* TaRe2SnSe3S5 (space group P3m1, #156): PBE magnetic moment 0.01 μ_B/atom
* Fe2InO4 (space group R-3m, #166), magnetic moments reversed on every other (10-10) plane: PBE magnetic moment 0.00 μ_B/atom
* CoCu (space group P-6m2, #187): r2SCAN magnetic moment 0.89 μ_B/atom
* ZrTiCu2 (space group P4mm, #99), ε_biax = +1% in the (001) plane, all other strains zero: PBEsol (remark: doubtful) magnetic moment 0.27 μ_B/atom